With DFT-r2SCAN, we obtain for Hg3Li (space group No. 194) a mean Bader charge (Li) of 0.89 e and a mean Bader charge (Hg) of -0.30 e.